[r2SCAN] orthorhombic MnYO3: modulus of rigidity = 80 GPa, Young's modulus of elasticity = 208 GPa
[r2SCAN] Ta3Li2N5 (C2/m): modulus of rigidity = 173 GPa, Young's modulus of elasticity = 423 GPa
[r2SCAN] La3TlO6 (Cmc2_1): modulus of rigidity = 44 GPa, Young's modulus of elasticity = 117 GPa
[r2SCAN] V6C5 (P3_112): modulus of rigidity = 186 GPa, Young's modulus of elasticity = 447 GPa